Formula, Method, Adatom–W bond length (shortest) at the lowest-barrier diffusion transition state [Å], "Adatom height at the transition state of the easiest hop, relative to the clean surface's outermost atom [Å]", Bader charge at the saddle point for the most favorable hop [e], "Adatom local spin magnetic moment, magnitude, by Hirshfeld analysis at the saddle of the minimum-barrier hop [μ_B]"
a single Ge adatom on W(110), r²SCAN+rVV10, 2.51, 2.06, -0.23, 0.00